{"formula": "AgNO", "sg": "C2/m, #12", "xc": "r2SCAN+rVV10", "density [g/cm³]": 5.94, "energy above competing phases [meV/atom]": 279, "cohesive energy [eV/atom]": 3.53, "measured": "AgNO (phase not stated): density = 5.75 g/cm³ (303 K)"}
{"formula": "intermetallic Ti₂RuAl", "sg": "Fm3̄m, #225", "xc": "PBEsol", "density [g/cm³]": 6.24, "states at Fermi level [per eV per atom]": 0.99}
{"formula": "cesium silver copper oxide (Cs₂AgCuO₂)", "sg": "Fmmm, #69", "xc": "r²SCAN", "density [g/cm³]": 5.03, "energy above competing phases [meV/atom]": -4, "cohesive energy [eV/atom]": 3.28}
{"formula": "zirconium tantalum iridium boride (ZrTaIr₆B₂)", "sg": "Fm3̄m, #225", "xc": "r²SCAN", "density [g/cm³]": 17.08, "energy above competing phases [meV/atom]": 357, "cohesive energy [eV/atom]": 7.25, "states at Fermi level [per eV per atom]": 0.55}
{"formula": "cesium rubidium fluoride (CsRb₄F₅)", "sg": "R3̄m, #166", "xc": "r2SCAN+rVV10", "density [g/cm³]": 4.18, "energy above competing phases [meV/atom]": 3, "cohesive energy [eV/atom]": 3.77}
{"formula": "BaAuBO3", "sg": "Cmcm", "xc": "r²SCAN", "density [g/cm³]": 6.86, "cohesive energy [eV/atom]": 5.53}
{"formula": "B5SeS4", "sg": "R-3m", "xc": "r²SCAN", "density [g/cm³]": 2.89, "energy above competing phases [meV/atom]": 29, "cohesive energy [eV/atom]": 4.93}
{"formula": "MnPd2F6", "sg": "Aea2", "xc": "r2SCAN+U", "density [g/cm³]": 5.33, "energy above competing phases [meV/atom]": 42}
{"formula": "rhombohedral lanthanum manganite", "xc": "r2SCAN+U", "density [g/cm³]": 6.65, "states at Fermi level [per eV per atom]": 0.05, "measured": "density = 6.785 g/cm³ (trigonal R-3c, polycrystal, XRD Rietveld)"}
{"formula": "calcium ruthenium phosphide (Ca₄Ru₂P)", "sg": "C2, #5", "xc": "r²SCAN", "density [g/cm³]": 3.60, "energy above competing phases [meV/atom]": 298, "cohesive energy [eV/atom]": 3.66, "states at Fermi level [per eV per atom]": 0.35}
{"formula": "Mn9O10", "sg": "P2", "xc": "r2SCAN+U", "density [g/cm³]": 4.23}
{"formula": "sodium chromium chloride (NaCrCl₃)", "sg": "Pnma, #62", "xc": "r2SCAN+rVV10", "density [g/cm³]": 2.86, "cohesive energy [eV/atom]": 3.48}
{"formula": "barium erbium nickel oxide (BaEr₂NiO₅)", "sg": "Immm, #71", "xc": "r2SCAN+U", "density [g/cm³]": 8.44, "energy above competing phases [meV/atom]": 12}
{"formula": "GdPtCu2Zn2", "sg": "Cm", "xc": "r2SCAN+rVV10", "density [g/cm³]": 10.83, "energy above competing phases [meV/atom]": 59, "cohesive energy [eV/atom]": 4.15, "states at Fermi level [per eV per atom]": 0.41}
{"formula": "lutetium magnesium tantalum oxide (LuMg₂TaO₆)", "sg": "R3, #146", "xc": "r²SCAN", "density [g/cm³]": 7.28, "cohesive energy [eV/atom]": 6.53}
{"formula": "barium silver antimonide (BaAgSb)", "sg": "P4/nmm, #129", "xc": "r2SCAN+rVV10", "density [g/cm³]": 6.59, "energy above competing phases [meV/atom]": 92, "cohesive energy [eV/atom]": 3.56, "states at Fermi level [per eV per atom]": 0.06}